Computed values

compound & space group & case & method & remark & result \\
\hline
tetragonal SrTiO3 & I4/mcm & Os on Ti's site, net spin 3 μB at charge +1 and 2 μB at charge 0 & DD-r2SCAN & depends on the cell's size; may include a distortion of the host itself & total mass-weighted distortion ΔQ (+1/0) 1.52 amu^½ Å; largest single-atom relaxation between charge states +1 and 0 0.08 Å \\
interstitial O near the interface of amorphous HfO2 on amorphous In2O3 & - & 3.1 Å into the amorphous HfO2 from interface 1, bonded to 3 Hf at charge 0, bonded to 3 Hf at charge -2 & HSE06 hybrid DFT & one site in one model; includes a wider rearrangement of the stack; the defect moves or rebonds away from this site; not converged with the cell's size; its depth differs with its charge; this method missed its lab check; includes rebonding & mass-weighted distortion ΔQ (0/-2) 14.9 amu^½ Å \\